CoMn3Ti4 (P4/mmm); DFT (r2SCAN); product of resistivity and electron mean free path along the least favourable axis: 28.6 ×10⁻¹⁶ Ω m²; spin polarization of the current: -34 %
Al4Ni12C (P4/mmm); DFT (r2SCAN); stiffness coefficient c11: 336 GPa; stiffness coefficient c12: 123 GPa; stiffness coefficient c13: 164 GPa; stiffness coefficient c33: 252 GPa; stiffness coefficient c44: 115 GPa; stiffness coefficient c66: 96.4 GPa